Computed values

Within PBEsol, Si: the Si(001) surface with 2 Cl and 1 Si added, structure 3c8265 is found to have a net change in energy since the start of -0.71 eV.